gaseous TiCl4(CO), name: carbonyltetrachlorotitanium by CCSD(T)//ωB97X-D3(BJ) (remark: not checked against measurements; a large triples correction) → vertical electron affinity 2.28 eV, adiabatic electron affinity 2.84 eV, anion vertical detachment energy 3.26 eV
gaseous V(SMe)4, name: tetrakis(methanethiolato)vanadium by r2SCAN-D4//ωB97X-D3(BJ) (remark: not checked against measurements) → vertical electron affinity 1.35 eV, adiabatic electron affinity 1.89 eV, anion vertical detachment energy 2.12 eV